Calculated properties

Formula  Case  Functional  Remark  Result
clean anatase TiO$_{2}$(101)  ligand transfer O* + CCl4 → O-CCl3* + Cl*, which hands Cl to a top Ti atom (originally bonded to 5 O), 1.55 nm^2 surface supercell  RPBE//r2SCAN+rVV10  not checked against measurements  adsorption energy before reaction (negative if bound) 0.37 eV; reaction energy (from the separated reactants to the product) -0.13 eV
Ge(111):H with one H per top Ge  etch step (*Ge)GeCl3 + Cl(g) → *Ge• + GeCl4(g) (Cl• breaking the last Ge-Ge back bond; once the site has reacted with 2 HCl), 1.25 nm^2 surface supercell  HSE06-D3(BJ)//r2SCAN+rVV10 with a ωB97M-V cluster correction  not checked against measurements; without the halogen atom's spin-orbit coupling  adsorption energy before reaction (negative if bound) -0.24 eV
(10-10) face of GaN with all outermost Ga singly NH$_{2}$-terminated and all outermost N singly H-terminated  reaction N-Ga(NMe2)2* + NH3 → N-Ga(NH2)(NMe2)* + HNMe2 (co-reactant's ligand exchange; following N-H* + Ga(NMe2)3 → N-Ga(NMe2)2* + HNMe2; the grafted Ga is bonded to one NH and one NH2 of the surface), slab area 0.99 nm² per cell  HSE06-D3(BJ)//r2SCAN+rVV10  not checked against measurements  adsorption energy before reaction (negative if bound) -0.65 eV; reaction energy (from the separated reactants to the separated products) 0.81 eV; reaction energy (from the separated reactants to the separated products, at the best site found) -0.04 eV; reaction energy (from the separated reactants to the adsorbed products, before desorption) -0.16 eV; desorption energy of the gaseous product 0.97 eV
SiO$_{2}$(101) (α-cristobalite, 4.9 single silanols/nm²)  reaction O-WF5* + iPrOH → O-WF4(OiPr)* + HF (co-reactant's ligand exchange; following O-H* + WF6 → O-WF5* + HF; the grafted W is bonded to one O of the surface), slab area 1.63 nm² per cell  rev-vdW-DF2//r2SCAN+rVV10  not checked against measurements  adsorption energy before reaction (negative if bound) -0.90 eV; reaction energy (from the separated reactants to the separated products) -0.34 eV; reaction energy (from the separated reactants to the separated products, at the best site found) -0.44 eV; reaction energy (from the separated reactants to the adsorbed products, before desorption) -0.60 eV; desorption energy of the gaseous product 0.25 eV
otherwise hydrogen-terminated Si(001) 2x1 surface  reaction SiH2Br2(g) → SiH2Br* + Br* (dissociative adsorption) at neighbouring atoms of two dimers in one row (bare Si and bare Si), periodic surface cell, 2.36 nm²  rev-vdW-DF2//r2SCAN+rVV10  not checked against measurements  adsorption energy before reaction (negative if bound) -0.64 eV; reaction energy (from the separated reactants to the product) -2.65 eV
(-111) face of β-ZrF$_{4}$  ligand transfer F* + SiCl2(CH3)2 → Cl* + SiFCl(CH3)2, which hands Cl to a top Zr atom (originally bonded to 6 F), 1.80 nm^2 surface supercell  rev-vdW-DF2//r2SCAN+rVV10  not checked against measurements  adsorption energy before reaction (negative if bound) -0.51 eV; reaction energy (from the separated reactants to the separated products) -0.14 eV; reaction energy (from the separated reactants to the adsorbed products, before desorption) -0.50 eV; desorption energy of the gaseous product 0.36 eV
bare TiN(100) surface  reaction SiMe3(NHSiMe3) → SiMe3* + NHSiMe3* (dissociative adsorption), periodic surface cell, 1.16 nm²  r2SCAN+rVV10  not checked against measurements; its electronic state is in doubt  adsorption energy before reaction (negative if bound) -1.00 eV; reaction energy (from the separated reactants to the product) -0.62 eV; reaction energy (from the separated reactants to the product, at the best site found) -1.02 eV
β-Si3N4(0001) with 6.0 NH2 and 6.0 NH per nm²  reaction N-H* + Al(OiPr)3 → N-Al(OiPr)2* + iPrOH (first ligand exchange), 1.50 nm² cell  r2SCAN+rVV10  not checked against measurements  adsorption energy before reaction (negative if bound) -2.38 eV; reaction energy (from the separated reactants to the separated products) -0.03 eV; reaction energy (from the separated reactants to the separated products, at the best site found) -1.23 eV; reaction energy (from the separated reactants to the adsorbed products, before desorption) -1.60 eV; desorption energy of the gaseous product 1.58 eV